DFT results

Formula	Case	Theory	Remark	Result
gaseous BF2Br	name: bromodifluoroborane	binary-encounter-Bethe (BEB) theory on Hartree-Fock orbitals with an ωB97M-V threshold	not checked against measurements	peak total electron-impact ionisation cross-section 6.66 Å²; electron energy at which the ionization cross section peaks 87 eV
gaseous SiCl3(dmp)	name: trichloro(3-dimethylaminopropyl)silane	binary-encounter-Bethe (BEB) theory on Hartree-Fock orbitals with an ωB97M-V threshold	not checked against measurements	peak total electron-impact ionisation cross-section 26.6 Å²; electron energy at which the ionization cross section peaks 74 eV
gaseous GaMe(vinyl)	name: methyl(vinyl)gallium	binary-encounter-Bethe (BEB) theory on Hartree-Fock orbitals with an ωB97M-V threshold	not checked against measurements	peak total electron-impact ionisation cross-section 11.3 Å²; electron energy at which the ionization cross section peaks 70 eV
gaseous MoCpCl2	name: dichloro(cyclopentadienyl)molybdenum	binary-encounter-Bethe (BEB) theory on Hartree-Fock orbitals with an ωB97M-V threshold	not checked against measurements; Hartree-Fock's electronic state may differ from DFT's	peak total electron-impact ionisation cross-section 20.8 Å²; electron energy at which the ionization cross section peaks 73 eV
gaseous In(NMe2)	name: (dimethylamido)indium	binary-encounter-Bethe (BEB) theory on Hartree-Fock orbitals with an ωB97M-V threshold	not checked against measurements	peak total electron-impact ionisation cross-section 12.9 Å²; electron energy at which the ionization cross section peaks 71 eV
gaseous Pt(PF3)3	name: tris(trifluorophosphine)platinum	binary-encounter-Bethe (BEB) theory on Hartree-Fock orbitals with an ωB97M-V threshold	not checked against measurements; Hartree-Fock's electronic state may differ from DFT's	peak total electron-impact ionisation cross-section 19.9 Å²; electron energy at which the ionization cross section peaks 107 eV
gaseous RhH(PF3)	name: hydrido(trifluorophosphine)rhodium	binary-encounter-Bethe (BEB) theory on Hartree-Fock orbitals with an ωB97M-V threshold	not checked against measurements; Hartree-Fock's electronic state may differ from DFT's	peak total electron-impact ionisation cross-section 11.4 Å²; electron energy at which the ionization cross section peaks 94 eV
gaseous MoCp2(OMe)	name: bis(cyclopentadienyl)(methoxo)molybdenum	binary-encounter-Bethe (BEB) theory on Hartree-Fock orbitals with an ωB97M-V threshold	not checked against measurements; Hartree-Fock's electronic state may differ from DFT's	peak total electron-impact ionisation cross-section 31.2 Å²; electron energy at which the ionization cross section peaks 75 eV
gaseous GaF2Cl	name: chlorodifluorogallium	binary-encounter-Bethe (BEB) theory on Hartree-Fock orbitals with an ωB97M-V threshold	-	peak total electron-impact ionisation cross-section 6.98 Å²
gaseous Zn(OAc)	name: (acetato)zinc	binary-encounter-Bethe (BEB) theory on Hartree-Fock orbitals with an ωB97M-V threshold	not checked against measurements	peak total electron-impact ionisation cross-section 9.57 Å²; electron energy at which the ionization cross section peaks 90 eV
gaseous GeFI3	name: fluorotriiodogermane	binary-encounter-Bethe (BEB) theory on Hartree-Fock orbitals with an ωB97M-V threshold	not checked against measurements	peak total electron-impact ionisation cross-section 17.9 Å²; electron energy at which the ionization cross section peaks 60 eV
gaseous SiCl(NCO)	name: chloro(isocyanato)silicon	binary-encounter-Bethe (BEB) theory on Hartree-Fock orbitals with an ωB97M-V threshold	not checked against measurements	peak total electron-impact ionisation cross-section 9.86 Å²; electron energy at which the ionization cross section peaks 77 eV